Calculated properties

triiron aluminide (space group Fm$\bar{3}$m)
functional: BLYP
G$_{iso}$: 56.0 GPa
polycrystalline Young's modulus E: 150 GPa
observed: Young's modulus 140 GPa (DO3, nominal Fe3Al, alloy listed with about 2.5 wt% Cr and 1 wt% Nb)

C26H26N2O3S (space group P1)
functional: r²SCAN+rVV10 shifted to the HSE06 gap
photovoltaic efficiency limit of a 0.5 μm film from direct optical transitions: 5.4 %

La2Cu (space group I4/mmm)
functional: r2SCAN
EFG tensor eigenvalue V$_{zz}$ for La: 3.69 ×10²¹ V/m²
electric field gradient asymmetry η at the lanthanum nucleus: 0.00
absolute value of eQV_zz/h at the lanthanum nucleus: 18.4 MHz
highest ν$_{NQR}$(La): 3.94 MHz
EFG tensor eigenvalue V$_{zz}$ for Cu: -1.29 ×10²¹ V/m²
electric field gradient asymmetry η at the copper nucleus: 0.00

Ba2Sc2(B2O5)(BO3)2 (space group C2/c), at 300 K
functional: r2SCAN
a-axis lattice thermal conductivity of a single 100 nm grain: 1.7 W/(m K)
lattice contribution to the thermal conductivity along b within one grain of size 100 nm: 1.4 W/(m K)
phonon thermal conductivity in the c direction inside one 100 nm grain: 1.6 W/(m K)

IrRhLi$_4$O$_6$ (space group C2)
functional: r²SCAN shifted to the HSE06 gap
refractive index n (λ = 589 nm): 1.72

RbKPtC2 (space group P3m1)
functional: r²SCAN shifted to the HSE06 gap with spin–orbit coupling
absorption threshold for vertical transitions at α = 10 μm⁻¹: 1.86 eV
direct absorption coefficient at 589 nm: 18 per μm

ZnHoCsTe$_3$ (space group Cmcm), Mn incorporated on the Zn sublattice ($\mathrm{Mn_{Zn}}$), under the most favorable growth conditions for the defect
functional: r²SCAN+rVV10 with HSE06 band edges
E$_{form}$ at the VBM (q = 0): 0.02 eV

CuAlSe$_2$(101) with a ZnSnP$_2$(101) overlayer, fit 2
functional: r²SCAN+rVV10 with dielectric-dependent hybrid r²SCAN band edges
remark: this method missed its lab check
conduction band step from CuAlSe$_2$ to ZnSnP$_2$: -0.27 eV